First-principles data

Pd4Ge [P-1, triclinic], (20-1) surface by RPBE → surface energy per unit area 0.99 J m-2
NbGa3Ca3Si2O14 [P321, trigonal] by r2SCAN meta-GGA → formation energy from the elements -2.87 eV/atom
BaGeN2 [Cmce, orthorhombic], spin-unpolarized by r2SCAN+rVV10 → calculated E_gap 2.66 eV
RhNiAs [P4/nmm, tetragonal], (111) surface by RPA, on RPBE's structures → ΔE_ads of OH at the RPA level -0.13 eV, O adsorption energy (RPA) 0.59 eV, RPA adsorption energy of O relative to that of OH 0.72 eV
Cu3Zr4 [I4/mmm, tetragonal], (110) surface by r2SCAN meta-GGA (remark: on (110), with the saddle 0.99 eV below the gas) → kinetic barrier to dissociative adsorption of H2O gas with the r2SCAN meta-GGA 0.00 eV
SnMgBi2O6 [R3, rhombohedral], neutral magnesium monovacancy by r2SCAN meta-GGA → ΔM_tot per vacancy 0.00 μ_B
beta-TaBiO4, (001) surface by band alignment in G0W0 (on r2SCAN's bands) (remark: about 0.5 eV more on a face of like energy) → IP (G0W0) 7.13 eV, E_vac − E_CBM (G_0W_0) 2.73 eV, hole barrier height Φh from CdTe (G0W0, most stable facet) 0.83 eV
PdNi15Mn4 [P4/mmm, tetragonal] by r2SCAN meta-GGA → volumetric mass density 8.87 g/cm³, E_compound − E_competing phases 27 meV per atom, cohesion energy 4.49 eV/atom, DOS at EF 0.57 per eV per atom
Zn8Se7S [F-43m, cubic], nitrogen at the sulfur position by a hydrogen-like model (on r2SCAN's band mass) (remark: a hydrogen-like estimate) → acceptor ionisation energy (EA − EV) 0.12 eV, depth of the defect's deepest level from the nearer band edge 0.12 eV
Ag2CdSiTeSe3 [Cm] by HSE06 hybrid DFT → average volume per atom 27.3 Å³ per atom
Rh4ScSi2 [P42/mnm, tetragonal] by r2SCAN meta-GGA → average volume per atom 14.8 Å³ per atom
V2TaC2 [R-3m, rhombohedral], cobalt interstitial by DFT-LDA → binding energy for single-Co insertion -1.42 eV, relaxation volume Ω_rel of an interstitial cobalt atom 10.5 Å³, difference in total cell magnetic moment (with minus without one interstitial Co atom) 0.00 μ_B
NaCl-type BaTe by HSE06 hybrid DFT → calculated E_gap 2.31 eV
Ba3TaAs3O [Pnma], Sn on As's site by the study of a defect (r2SCAN+rVV10, against HSE06's band edges, with one trapped carrier's self-interaction removed) → E_f(defect) at EF = (EV + EC)/2 for the most favorable chemical potentials 1.37 eV, defect formation energy E_f (most stable site, EF at mid-gap, growth conditions favoring the defect) 1.37 eV
Mg2BiN [P63/mmc] by r2SCAN meta-GGA → formation energy from the elements -0.62 eV/atom
ZnCdSe2 [P-4m2, tetragonal] by r2SCAN meta-GGA → hydrogenic donor ionization energy ED 16.0 meV, orbit radius of a donor electron in the hydrogenic model 45.1 Å, static relative permittivity εr screening a point charge 9.9